Q: What does r2SCAN meta-GGA give for an O atom (bonded to 3 In and 1 Ga; 2.94 Å from the defect) at an O vacancy holding two H (charge +2; as one H on metal and a hydroxyl; the missing O was bonded to 3 In; nearest metals In at 2.0 Å, In at 2.2 Å, In at 2.2 Å, Ga at 3.0 Å and Zn at 3.1 Å) in amorphous phase of In-Ga-Zn-O with 4:2:3 cation stoichiometry (remark: not checked against measurements; a learned potential made the glass; without the cell's charged background, about 0.2 eV higher per unit of positive charge; with the core hole its sign may differ)?
A: The initial-state O 1s binding-energy shift (relative to its element's mean in the defect-free film) is 0.82 eV and the initial-state O 1s binding-energy shift (relative to the same atom without the defect) is 0.46 eV.

Q: What does r2SCAN meta-GGA give for an O atom (bonded to 1 In, 1 Ga and 1 Zn; 3.32 Å from the defect) at an O vacancy holding one H (charge -1; as H on metal; the missing O was bonded to 2 In and 2 Zn; nearest metals In at 1.7 Å, Zn at 1.8 Å, In at 2.1 Å, Zn at 2.3 Å and Ga at 3.4 Å) in InGaZnO<sub>4</sub> (amorphous, low density, 5.24 g/cm³) (remark: not checked against measurements; a learned potential made the glass; it may ionize in a larger cell; metals trap two of the electrons, and in HSE06 such forms are almost never as stable as charge +1; without the cell's charged background, about 0.2 eV higher per unit of positive charge; with the core hole its sign may differ)?
A: The initial-state O 1s binding-energy shift (relative to its element's mean in the defect-free film) is -0.68 eV and the initial-state O 1s binding-energy shift (relative to the same atom without the defect) is -0.17 eV.

Task: estimate the r2SCAN meta-GGA result for an O atom (bonded to 3 Ga; 3.24 Å from the defect) at interstitial H (charge -1; as H on metal; nearest metals Ga at 1.6 Å, Zn at 2.5 Å, Ga at 2.7 Å, In at 2.9 Å and In at 3.3 Å) in amorphous phase of In-Ga-Zn-O with 1:4:1 cation stoichiometry (remark: not checked against measurements; a learned potential made the glass; usually not the lowest form at this charge; without the cell's charged background, about 0.2 eV higher per unit of positive charge; with the core hole its sign may differ).
Answer: initial-state O 1s binding-energy shift (relative to its element's mean in the defect-free film) 0.85 eV and initial-state O 1s binding-energy shift (relative to the same atom without the defect) -0.09 eV

Q: What does r2SCAN meta-GGA give for an O atom (bonded to 3 Ga; 3.08 Å from the defect) at an O vacancy holding one H (charge -1; as H on metal; the missing O was bonded to 3 Ga; nearest metals Ga at 1.6 Å, Ga at 1.6 Å, Ga at 2.1 Å, Ga at 3.3 Å and Ga at 3.4 Å) in glassy Ga<sub>2</sub>O<sub>3</sub> (remark: not checked against measurements; a learned potential made the glass; metals trap two of the electrons, and in HSE06 such forms are almost never as stable as charge +1; without the cell's charged background, about 0.2 eV higher per unit of positive charge; with the core hole its sign may differ)?
A: The initial-state O 1s binding-energy shift (relative to its element's mean in the defect-free film) is -0.14 eV and the initial-state O 1s binding-energy shift (relative to the same atom without the defect) is -0.24 eV.

Task: estimate the r2SCAN meta-GGA result for an O atom (bonded to 2 Ga and 2 Zn; 2.75 Å from the defect) at interstitial H (charge -1; as H on metal; nearest metals Zn at 1.6 Å, Ga at 2.6 Å, Zn at 2.6 Å, Zn at 3.0 Å and Ga at 3.1 Å) in non-crystalline Ga-Zn oxide of metal composition Ga:Zn = 1:1 (remark: not checked against measurements; a learned potential made the glass; usually not the lowest form at this charge; without the cell's charged background, about 0.2 eV higher per unit of positive charge; with the core hole its sign may differ).
Answer: initial-state O 1s binding-energy shift (relative to its element's mean in the defect-free film) 0.15 eV and initial-state O 1s binding-energy shift (relative to the same atom without the defect) 0.04 eV

Q: What does r2SCAN meta-GGA give for an O atom (bonded to 4 Zn; to 3 Zn without the defect; 2.99 Å from the defect) at an O vacancy holding one H (charge -1; as H on metal; the missing O was bonded to 1 In, 2 Ga and 1 Zn; nearest metals Zn at 1.8 Å, In at 2.2 Å, Ga at 2.4 Å, Ga at 3.1 Å and Zn at 3.4 Å) in amorphous In-Ga-Zn oxide (In:Ga:Zn = 1:2:1) (remark: not checked against measurements; a learned potential made the glass; it may ionize in a larger cell; metals trap two of the electrons, and in HSE06 such forms are almost never as stable as charge +1; without the cell's charged background, about 0.2 eV higher per unit of positive charge; with the core hole its sign may differ)?
A: The initial-state O 1s binding-energy shift (relative to its element's mean in the defect-free film) is -0.21 eV and the initial-state O 1s binding-energy shift (relative to the same atom without the defect) is 0.51 eV.

Q: What does r2SCAN meta-GGA give for an O atom (bonded to 3 In; 2.75 Å from the defect) at interstitial H (charge -1; as H on metal; nearest metals In at 1.8 Å, Zn at 1.8 Å, In at 2.8 Å, Zn at 2.8 Å and Zn at 3.0 Å) in amorphous phase of In-Ga-Zn-O with 3:1:2 cation stoichiometry (remark: not checked against measurements; a learned potential made the glass; usually not the lowest form at this charge; includes a lasting rearrangement of the glass; without the cell's charged background, about 0.2 eV higher per unit of positive charge; with the core hole its sign may differ)?
A: The initial-state O 1s binding-energy shift (relative to its element's mean in the defect-free film) is -0.44 eV and the initial-state O 1s binding-energy shift (relative to the same atom without the defect) is 0.02 eV.

Task: estimate the r2SCAN meta-GGA result for an O atom (bonded to 1 In and 3 Zn; 3.85 Å from the defect) at an O vacancy (charge +2; the missing O was bonded to 2 In and 1 Zn; nearest metals In at 2.3 Å, Zn at 2.3 Å, In at 2.7 Å, Zn at 2.8 Å and Zn at 2.9 Å) in non-crystalline In-Zn oxide of metal composition In:Zn = 1:3 (remark: not checked against measurements; a learned potential made the glass; without the cell's charged background, about 0.2 eV higher per unit of positive charge; with the core hole its sign may differ).
Answer: initial-state O 1s binding-energy shift (relative to its element's mean in the defect-free film) 0.14 eV and initial-state O 1s binding-energy shift (relative to the same atom without the defect) 0.12 eV

Q: What does r2SCAN meta-GGA give for an O atom (bonded to 2 Ga and 2 Zn; 3.33 Å from the defect) at interstitial H (charge +1; as a hydroxyl; nearest metals Zn at 2.4 Å, Ga at 2.5 Å, Zn at 2.7 Å, Zn at 2.7 Å and Zn at 2.7 Å) in amorphous phase of In-Ga-Zn-O with 1:1:4 cation stoichiometry (remark: not checked against measurements; a learned potential made the glass; includes a lasting rearrangement of the glass; without the cell's charged background, about 0.2 eV higher per unit of positive charge; with the core hole its sign may differ)?
A: The initial-state O 1s binding-energy shift (relative to its element's mean in the defect-free film) is 0.85 eV and the initial-state O 1s binding-energy shift (relative to the same atom without the defect) is -0.12 eV.

Task: estimate the r2SCAN meta-GGA result for an O atom (bonded to 3 In; 3.25 Å from the defect) at an O vacancy holding one H (charge -1; as H on metal; the missing O was bonded to 3 In; nearest metals In at 1.9 Å, In at 2.0 Å, In at 2.4 Å, In at 2.7 Å and Zn at 4.0 Å) in non-crystalline In-Zn oxide of metal composition In:Zn = 5:1 (remark: not checked against measurements; a learned potential made the glass; the structure isn't a minimum in HSE06; it may ionize in a larger cell; metals trap two of the electrons, and in HSE06 such forms are almost never as stable as charge +1; without the cell's charged background, about 0.2 eV higher per unit of positive charge; with the core hole its sign may differ).
Answer: initial-state O 1s binding-energy shift (relative to its element's mean in the defect-free film) -0.45 eV and initial-state O 1s binding-energy shift (relative to the same atom without the defect) 0.05 eV

Q: What does r2SCAN meta-GGA give for an O atom (bonded to 3 In and 1 Ga; 3.07 Å from the defect) at an O vacancy (charge +2; the missing O was bonded to 2 In, 1 Ga and 1 Zn; nearest metals Ga at 2.3 Å, In at 2.3 Å, In at 2.5 Å, Zn at 2.7 Å and In at 3.6 Å) in amorphous In-Ga-Zn oxide (In:Ga:Zn = 4:1:1) (remark: not checked against measurements; a learned potential made the glass; includes a lasting rearrangement of the glass; without the cell's charged background, about 0.2 eV higher per unit of positive charge; with the core hole its sign may differ)?
A: The initial-state O 1s binding-energy shift (relative to its element's mean in the defect-free film) is -0.27 eV and the initial-state O 1s binding-energy shift (relative to the same atom without the defect) is -0.25 eV.

Task: estimate the r2SCAN meta-GGA result for an O atom (bonded to 2 In and 2 Zn; 3.21 Å from the defect) at an O vacancy (charge +2; the missing O was bonded to 3 In; nearest metals In at 2.1 Å, In at 2.4 Å, In at 2.5 Å, Ga at 3.1 Å and Zn at 3.5 Å) in amorphous phase of In-Ga-Zn-O with 5:1:3 cation stoichiometry (remark: not checked against measurements; a learned potential made the glass; without the cell's charged background, about 0.2 eV higher per unit of positive charge; with the core hole its sign may differ).
Answer: initial-state O 1s binding-energy shift (relative to its element's mean in the defect-free film) -0.29 eV and initial-state O 1s binding-energy shift (relative to the same atom without the defect) 0.41 eV

Q: What does r2SCAN meta-GGA give for an O atom (bonded to 1 In and 2 Zn; 3.13 Å from the defect) at interstitial H (charge +1; as a hydroxyl; nearest metals In at 2.5 Å, Zn at 2.7 Å, In at 2.8 Å, Ga at 2.9 Å and In at 3.1 Å) in amorphous phase of In-Ga-Zn-O with 2:1:2 cation stoichiometry (remark: not checked against measurements; a learned potential made the glass; without the cell's charged background, about 0.2 eV higher per unit of positive charge; with the core hole its sign may differ)?
A: The initial-state O 1s binding-energy shift (relative to its element's mean in the defect-free film) is 0.02 eV and the initial-state O 1s binding-energy shift (relative to the same atom without the defect) is 0.16 eV.

Task: estimate the r2SCAN meta-GGA result for an O atom (bonded to 2 In and 1 Ga; 3.90 Å from the defect) at interstitial H (charge -1; as a hydroxyl; nearest metals In at 2.6 Å, In at 2.8 Å, Ga at 2.9 Å, Ga at 3.0 Å and Ga at 3.4 Å) in amorphous In-Ga oxide (In:Ga = 1:2) (remark: not checked against measurements; a learned potential made the glass; metals trap two of the electrons, and in HSE06 such forms are almost never as stable as charge +1; without the cell's charged background, about 0.2 eV higher per unit of positive charge; with the core hole its sign may differ).
Answer: initial-state O 1s binding-energy shift (relative to its element's mean in the defect-free film) 0.01 eV and initial-state O 1s binding-energy shift (relative to the same atom without the defect) -0.21 eV

Task: estimate the r2SCAN meta-GGA result for an O atom (bonded to 2 In and 2 Zn; 2.68 Å from the defect) at interstitial H (charge -1; as H on metal; nearest metals Zn at 1.7 Å, In at 1.8 Å, Zn at 3.0 Å, In at 3.2 Å and In at 3.3 Å) in amorphous In-Zn oxide (In:Zn = 2:1) (remark: not checked against measurements; a learned potential made the glass; usually not the lowest form at this charge; without the cell's charged background, about 0.2 eV higher per unit of positive charge; with the core hole its sign may differ).
Answer: initial-state O 1s binding-energy shift (relative to its element's mean in the defect-free film) -0.12 eV and initial-state O 1s binding-energy shift (relative to the same atom without the defect) 0.06 eV

Q: What does r2SCAN meta-GGA give for an O atom (bonded to 4 In; 3.25 Å from the defect) at an O vacancy (charge +2; the missing O was bonded to 3 In; nearest metals In at 2.5 Å, In at 2.7 Å, In at 2.8 Å, In at 2.9 Å and In at 3.6 Å) in glassy In<sub>2</sub>O<sub>3</sub> (remark: not checked against measurements; a learned potential made the glass; without the cell's charged background, about 0.2 eV higher per unit of positive charge; with the core hole its sign may differ)?
A: The initial-state O 1s binding-energy shift (relative to its element's mean in the defect-free film) is -0.21 eV and the initial-state O 1s binding-energy shift (relative to the same atom without the defect) is 0.03 eV.

Q: What does r2SCAN meta-GGA give for an O atom (bonded to 2 In and 1 Ga; 3.08 Å from the defect) at an O vacancy holding one H (charge +1; as H on metal; the missing O was bonded to 2 In and 1 Ga; nearest metals Ga at 1.6 Å, In at 2.2 Å, In at 2.6 Å, In at 3.2 Å and In at 3.6 Å) in amorphous phase of In-Ga-Zn-O with 3:1:1 cation stoichiometry (remark: not checked against measurements; a learned potential made the glass; without the cell's charged background, about 0.2 eV higher per unit of positive charge; with the core hole its sign may differ)?
A: The initial-state O 1s binding-energy shift (relative to its element's mean in the defect-free film) is -0.02 eV and the initial-state O 1s binding-energy shift (relative to the same atom without the defect) is 0.03 eV.

Task: estimate the r2SCAN meta-GGA result for an O atom (bonded to 2 In and 2 Ga; 3.76 Å from the defect) at interstitial H (charge -1; as H on metal; nearest metals In at 1.8 Å, In at 2.2 Å, Ga at 2.3 Å, In at 2.6 Å and Ga at 3.5 Å) in amorphous In-Ga oxide (In:Ga = 2:1) (remark: not checked against measurements; a learned potential made the glass; usually not the lowest form at this charge; without the cell's charged background, about 0.2 eV higher per unit of positive charge; with the core hole its sign may differ).
Answer: initial-state O 1s binding-energy shift (relative to its element's mean in the defect-free film) -0.23 eV and initial-state O 1s binding-energy shift (relative to the same atom without the defect) -0.04 eV

Task: estimate the r2SCAN meta-GGA result for an O atom (bonded to 3 In and 1 Zn; 2.74 Å from the defect) at an O vacancy (charge 0; the missing O was bonded to 2 In and 1 Zn; nearest metals In at 1.7 Å, Zn at 1.7 Å, In at 1.8 Å, Zn at 3.4 Å and Zn at 3.5 Å) in non-crystalline In-Zn oxide of metal composition In:Zn = 1:1 (remark: not checked against measurements; a learned potential made the glass; with the core hole its sign may differ).
Answer: initial-state O 1s binding-energy shift (relative to its element's mean in the defect-free film) 0.20 eV and initial-state O 1s binding-energy shift (relative to the same atom without the defect) 0.18 eV

Task: estimate the r2SCAN meta-GGA result for an O atom (bonded to 3 In and 1 Zn; 3.22 Å from the defect) at an O vacancy (charge 0; the missing O was bonded to 2 In and 2 Zn; nearest metals Zn at 1.7 Å, In at 1.8 Å, In at 2.1 Å, Zn at 2.9 Å and Zn at 3.5 Å) in non-crystalline In-Zn oxide of metal composition In:Zn = 1:2 (remark: not checked against measurements; a learned potential made the glass; it may ionize in a larger cell; with the core hole its sign may differ).
Answer: initial-state O 1s binding-energy shift (relative to its element's mean in the defect-free film) 0.10 eV and initial-state O 1s binding-energy shift (relative to the same atom without the defect) 0.15 eV

Task: estimate the r2SCAN meta-GGA result for an O atom (of a hydroxyl; neighbours Zn at 2.05 Å (which has 4 O), Zn at 2.06 Å (5 O), In at 2.18 Å (6 O); H at 0.999 Å; 1.0 Å from the defect) at interstitial H (charge -1; as a hydroxyl; nearest metals Zn at 2.4 Å, Zn at 2.5 Å, Zn at 2.5 Å, Ga at 2.7 Å and In at 2.8 Å) in amorphous phase of In-Ga-Zn-O with 5:1:6 cation stoichiometry (remark: not checked against measurements; a learned potential made the glass; it may ionize in a larger cell; metals trap two of the electrons, and in HSE06 such forms are almost never as stable as charge +1; includes a lasting rearrangement of the glass; without the cell's charged background, about 0.2 eV higher per unit of positive charge; with the core hole its sign may differ).
Answer: initial-state O 1s binding-energy shift (relative to its element's mean in the defect-free film) 0.10 eV and initial-state O 1s binding-energy shift (relative to the same atom without the defect) 0.41 eV

Q: What does r2SCAN meta-GGA give for an O atom (bonded to 2 In and 2 Zn; 3.90 Å from the defect) at an O vacancy holding two H (charge 0; as two H on metals; the missing O was bonded to 1 In, 1 Ga and 1 Zn; nearest metals Zn at 1.5 Å, Ga at 2.0 Å, In at 2.2 Å, Ga at 2.8 Å and Zn at 3.7 Å) in amorphous phase of In-Ga-Zn-O with 2:1:1 cation stoichiometry (remark: not checked against measurements; a learned potential made the glass; with the core hole its sign may differ)?
A: The initial-state O 1s binding-energy shift (relative to its element's mean in the defect-free film) is 0.01 eV and the initial-state O 1s binding-energy shift (relative to the same atom without the defect) is -0.01 eV.